Computed values

orthorhombic Ag2 Cs2 Te4 Zr1 in C222, #21 by r2SCAN+rVV10 -> rms displacement at 298 K (Cs, a) 0.161 Å, rms displacement at 298 K (Cs, b) 0.167 Å, rms displacement at 298 K (Cs, c) 0.154 Å, rms displacement at 298 K (Ag, a) 0.146 Å, rms displacement at 298 K (Ag, b) 0.172 Å, rms displacement at 298 K (Ag, c) 0.144 Å
Zn3SeS2 in Cc by r2SCAN meta-GGA -> rms displacement at 298 K (Zn, a) 0.105 Å, rms displacement at 298 K (Zn, b) 0.105 Å, rms displacement at 298 K (Zn, c) 0.107 Å, rms displacement at 298 K (Se, a) 0.091 Å, rms displacement at 298 K (Se, b) 0.091 Å, rms displacement at 298 K (Se, c) 0.094 Å
trigonal Ba1 Ga1 Sb1 in P3m1, #156 by r2SCAN+rVV10 -> rms displacement at 298 K (Ba, c) 0.113 Å, rms displacement at 298 K (Ba, perpendicular to c) 0.108 Å, rms displacement at 298 K (Ga, c) 0.112 Å, rms displacement at 298 K (Ga, perpendicular to c) 0.109 Å, rms displacement at 298 K (Sb, c) 0.116 Å, rms displacement at 298 K (Sb, perpendicular to c) 0.100 Å
orthorhombic Be1 N2 Sn1 in Pna21, #33 by r2SCAN meta-GGA -> rms displacement at 298 K (Be, a) 0.075 Å, rms displacement at 298 K (Be, b) 0.070 Å, rms displacement at 298 K (Be, c) 0.071 Å, rms displacement at 298 K (Sn, a) 0.057 Å, rms displacement at 298 K (Sn, b) 0.059 Å, rms displacement at 298 K (Sn, c) 0.060 Å